Simulation summary

## clean amorphous HfO2 surface after O-to-S exchange at 5.0 sites per nm², 1.20 nm² surface cell
r2SCAN+rVV10 results
remark: a rebuilt layer, which a real surface needn't reach; one patch of a glass that a learned potential made
N_broken (back bonds, per cell): 3

## monoclinic ZrO2 [P21/c], C on O's site next to N on O's site, charge +1, on the O site with 3 Zr at 2.05 to 2.16 Å, atom: C with 1 N at 1.28 Å and 4 Zr at 2.34 to 2.84 Å, part of the defect
HSE06 ΔSCF on r2SCAN geometries results
remark: such values missed their lab check
C 1s binding energy minus that of interstitial carbon in charge state +4: -8.11 eV

## the reaction Al(C2H5)2F* → Al(C2H5)2* + F* on Al-terminated Al3Ti(110)
harmonic transition-state theory on RPBE//rev-vdW-DF2 results
log10(k1/s⁻¹), forward step, T = 200 °C: 8.2
log10(k1/s⁻¹), forward step, T = 300 °C: 9.0
log10(k1/s⁻¹), forward step, T = 400 °C: 9.6
300 °C reverse rate constant per site at unit coverages, log10(k/s⁻¹): 10.3
log10 of the reaction probability per gas-surface collision at 300 °C: -5.8

## amorphous indium zinc oxide with an atomic In:Zn ratio of 1:3, O atom (bonded to 4 Zn; 3.46 Å from the defect) at interstitial H (charge -1; as H on metal; nearest metals Zn at 1.6 Å, Zn at 1.9 Å, In at 2.7 Å, Zn at 2.9 Å and Zn at 2.9 Å)
r2SCAN results
remark: not checked against measurements; a learned potential made the glass; usually not the lowest form at this charge; includes a lasting rearrangement of the glass; without the cell's charged background, about 0.2 eV higher per unit of positive charge; with the core hole its sign may differ
initial-state O 1s core-level binding energy shift relative to the O average in the defect-free film: -0.42 eV
initial-state O 1s core-level binding energy shift relative to the same atom in the defect-free structure: 0.12 eV

## F on O's site in amorphous InGaZnO4, at an O site originally bonded to Ga at 1.92 Å, Zn at 1.94 Å, Zn at 1.99 Å, Zn at 2.06 Å
r2SCAN results
remark: a learned potential made the glass; not checked against measurements; one site in one model; in a larger cell the conduction band may take its electrons
charge-state transition level (+1/−1) under the CBM: -0.92 eV

## a-SiO2 with an OH site density of 4.1 sites/nm², reaction tBuCOOH → O2CtBu* + H* (by O-H scission, opening one of the surface's Si-O bonds; tBuCOOH = pivalic acid), A = 1.45 nm², P = 10 Pa
transition-state theory on rev-vdW-DF2//r2SCAN+rVV10 results
remark: this method missed its lab check on sticking probabilities; one patch of a glass that a learned potential made; the slab has a lower form; with estimated vibrations
log10 of the first-order rate constant for reaction of the adsorbed species, in s⁻¹, at 250 °C: -1.5

## gaseous B(CF3)3, name: tris(trifluoromethyl)borane
B2GP-PLYP-D3(BJ)//ωB97X-D3(BJ) results
remark: not checked against measurements
EA_vert: 2.12 eV
adiabatic electron affinity: 2.63 eV
first VDE of the corresponding monoanion: 3.16 eV

## Ir(cyclo[C(CHCH3)CHCHCHCH])(chd) adsorbed on Ir(211), chd: 1,3-cyclohexadiene
r2SCAN+rVV10//rev-vdW-DF2 results
remark: the same calculation in rev-vdW-DF2 missed its lab check
formation energy relative to Ir(s), CH4(g) and H2(g): 9.83 eV